{"compound": "α-cristobalite SiO₂(101) slab with 4.9 single Si–OH groups per square nanometer of surface", "system": "reaction Al-O-H* + ZrCl4 → Al-O-ZrCl3* + HCl (next cycle's ligand exchange; following O-H* + AlMe3 → O-AlMe2* + CH4 and then O-AlMe2* + H2O → O-AlMe(OH)* + CH4 and then O-AlMe(OH)* + H2O → O-Al(OH)2* + CH4; the grafted Al is bonded to one O and one OH of the surface), computational cell spanning 1.63 nm^2", "method": "HSE06-D3(BJ)//r²SCAN+rVV10", "remark": "the starting surface has a lower form", "post-reaction slab LUMO (vs. vacuum, any volatile product removed) [eV]": -3.03}